Sn2CoFeLa6 (I4mm), uniaxial strain ε = -1% along [100]; GGA-PBEsol; average DOS within approximately ±0.2 eV of the Fermi level: 0.678 states/eV per atom; strain energy: 0.770 meV per atom; uniaxial stress σ (positive in tension): -0.839 GPa
VB3 (R-3m); GGA-PBEsol; average DOS within approximately ±0.2 eV of the Fermi level: 0.164 states/eV per atom
AsP (C2/m), 0.5 GPa; r²SCAN; average DOS within approximately ±0.2 eV of the Fermi level: 0.219 states/eV per atom; ⟨v_F⟩: 9.173 10⁵ m/s
ordered SnCd0.5Hg0.5Se2 (P2/m), lattice fixed to that of Sn2CdHgS4; GGA-PBEsol; average DOS within approximately ±0.2 eV of the Fermi level: 0.329 states/eV per atom